DFT results

Fe4Co5Al3 (Imm2)
functional: DFT (LDA)
remark: doubtful: it includes the strain energy of another functional's geometry
mixing energy relative to Fe₃Al and Co₃Al in the Fm3̄m structure: -110.2 meV atom⁻¹